First-principles data

Q: What does OFR2 give for Nb₄Co₄SiGe₃ (space group P-43m, cubic)?
A: The ΔEf is -0.6 eV/atom.

Q: What does DFT (PBEsol) give for MgZnCd4S2Se4 (space group Cm)?
A: The ΔEf is -0.7 eV/atom.

Task: estimate the r²SCAN+SOC result for Y₃CBi (space group P6₃/mmc, hexagonal).
Answer: ΔEf -0.7 eV/atom

Q: What does vdW-DF-C09 give for Mg2GeO4 (space group Fd-3m)?
A: The ΔEf is -2.5 eV/atom.

Q: What does DFT (r2SCAN) give for Ag₅Cu₃ (space group C2/m, monoclinic)?
A: The ΔEf is 0.1 eV/atom.

Q: What does r²SCAN+rVV10 give for ScInSi₂O₇ (space group C2, monoclinic)?
A: The ΔEf is -3.1 eV/atom.

Task: estimate the vdW-DF2 result for NaFeO₆I (space group P312, trigonal) (remark: doubtful: it includes the strain energy of another functional's geometry).
Answer: ΔEf -1.0 eV/atom

Task: estimate the DFT (LDA) result for TaW₂S₄Se₂ (space group Cm, monoclinic) (remark: doubtful: it includes the strain energy of another functional's geometry).
Answer: ΔEf -1.0 eV/atom

Q: What does HSE06+D3(BJ) give for Pt₂Te₂Se₅S₃ (space group P1, triclinic)?
A: The ΔEf is -0.2 eV/atom.

Task: estimate the DFT (PBEsol) result for FrSnBr₃ (space group Pm-3m, cubic).
Answer: ΔEf -1.3 eV/atom

Task: estimate the LAK result for Ba₂SrMgSi₂ (space group Pmc2₁, orthorhombic) (remark: doubtful: it includes the strain energy of another functional's geometry).
Answer: ΔEf -0.3 eV/atom

Task: estimate the DFT (r2SCAN) result for YScC₃N₆ (space group Cm, monoclinic).
Answer: ΔEf -0.9 eV/atom

Task: estimate the hybrid DFT (HSE06) result for K₂AlGaSe₄ (space group C2, monoclinic).
Answer: ΔEf -1.2 eV/atom

Q: What does DFT (PBEsol) give for Tl2VCl5F (space group I4mm)?
A: The ΔEf is -1.4 eV/atom.

Task: estimate the hybrid DFT (HSE06) result for Cd₄ZnS₅ (space group R3m, rhombohedral).
Answer: ΔEf -0.8 eV/atom

Q: What does TPSS give for Ba₂SrCaTe₄ (space group P2/m, monoclinic)?
A: The ΔEf is -1.8 eV/atom.

As measured, CaMoO4 (I41/a) has a formation enthalpy of -1546 kJ/mol (powellite, tetragonal, 298 K).
Q: What does AM05 give for scheelite-type calcium molybdate (remark: doubtful: it includes the strain energy of another functional's geometry)?
A: The ΔEf is -2.5 eV/atom.

Task: estimate the MACE-MPA-0 (machine-learned potential) result for a two-dimensional (2D) nanosheet of GeSeTe (space group P2₁/m, monoclinic) (1L) (remark: doubtful: it includes the strain energy of another functional's geometry).
Answer: ΔEf 0.0 eV/atom

Q: What does MACE-MPA-0 (machine-learned potential) give for K2Y2Si2SeS7 (space group P1)?
A: The ΔEf is -1.4 eV/atom.

Q: What does r²SCAN+D3(BJ) give for Li₂AlGaTe₄ (space group I-4, tetragonal) (remark: doubtful: it includes the strain energy of another functional's geometry)?
A: The ΔEf is -0.8 eV/atom.

Task: estimate the DFT (PBEsol) result for La₈Pt₅AuPb₂ (space group Fmm2, orthorhombic).
Answer: ΔEf -0.9 eV/atom

Q: What does DFT (PBEsol) give for MgGa2Se4 (space group P-42m)?
A: The ΔEf is -0.7 eV/atom.

Q: What does SevenNet-0 (machine-learned potential) give for Ta₃TiMn₈Al₄ (space group Pm-3m, cubic)?
A: The ΔEf is -0.4 eV/atom.

Q: What does hybrid DFT (HSE06) give for Ba₃In₂As₄ (space group C2/m, monoclinic)?
A: The ΔEf is -1.0 eV/atom.

Q: What does OFR2 give for FeCo₃Sn₄ (space group Im-3m, cubic) (remark: doubtful: it includes the strain energy of another functional's geometry)?
A: The ΔEf is 0.2 eV/atom.

Task: estimate the hybrid DFT (HSE06) result for Sr4SbAsBr2 (space group P21/m).
Answer: ΔEf -1.7 eV/atom

Q: What does PET-OMat-S (machine-learned potential) give for Ca₂Ag₄SnGe₃ (space group Amm2, orthorhombic)?
A: The ΔEf is -0.3 eV/atom.

Task: estimate the WC result for TaMo₂ (space group P4/mmm, tetragonal) (remark: doubtful: it includes the strain energy of another functional's geometry).
Answer: ΔEf -0.2 eV/atom

Task: estimate the TM result for SrGa2Al (space group Pnma) (remark: doubtful: it includes the strain energy of another functional's geometry).
Answer: ΔEf -0.4 eV/atom

Q: What does hybrid DFT (HSE06) give for YZr₅Zn₆ (space group Immm, orthorhombic) (remark: doubtful: it includes the strain energy of another functional's geometry)?
A: The ΔEf is -0.3 eV/atom.

Q: What does DFT (PBEsol) give for La4RhPd (space group P4/mcc)?
A: The ΔEf is -0.5 eV/atom.

Task: estimate the DFT (r2SCAN) result for Rb₂TlFeO₄ (space group I-4, tetragonal) (remark: not the ground state).
Answer: ΔEf -1.4 eV/atom